Computed values

When the (10-10) surface of V2Fe3Si in P63/mmc (12.0 Å film) is calculated with DFT-PBEsol (remark: doubtful), the work function is 4.65 eV. When the (100) surface of ZrNi2Cu in I4/mmm (7.6 Å film) is calculated with DFT (LDA), the work function is 4.29 eV. When a film, in (100) orientation, of intermetallic NiAl$_{2}$ (approximately 8 Å in thickness, {100}-oriented in the parent tetragonal frame, silicon in place of the outermost aluminum) is calculated with OFR2, the work function is 4.49 eV. We ran DFT-PBEsol on the (10-10) surface of Sc2C in P-3m1 (5.7 Å film) and found that its work function is 2.71 eV. When the (100) surface of Ti4MoIr3 in I4/mmm (10.9 Å film) is calculated with r²SCAN+SOC, the work function is 4.60 eV. We ran r²SCAN+SOC on the (010) surface of TiV2WN2 in Imm2 (8.4 Å film) and found that its work function is 3.82 eV. We ran hybrid DFT (HSE06) on the (100) facet of ordered W$_{0.75}$Mo$_{0.25}$ in I4/mmm (slab thickness = 4.5 Å) and found that its work function is 4.69 eV. When the (010) facet of intermetallic NiCuAl in Cmcm (slab thickness = 17.6 Å) is calculated with DFT (r2SCAN), the work function is 4.78 eV. We ran DFT (r2SCAN) on the (100) facet of palladium copper germanide Pd$_{6}$Cu$_{2}$Ge in C2/m (slab thickness = 8.0 Å) and found that its work function is 4.57 eV. We ran DFT (r2SCAN) on the (100) facet of yttrium iron chromium silicide YFeCrSi$_{2}$ in I$\bar{4}$m2 (slab thickness = 5.8 Å) (remark: doubtful) and found that its work function is 4.07 eV. When the (11-20) surface of Ba2MgAu6Al in R-3m (10.3 Å film) is calculated with EV93, the work function is 3.40 eV. We ran hybrid DFT (HSE06) on the (010) facet of zirconium tantalum carbide ZrTaC$_{2}$ in Pmmn (slab thickness = 9.1 Å) and found that its work function is 3.43 eV.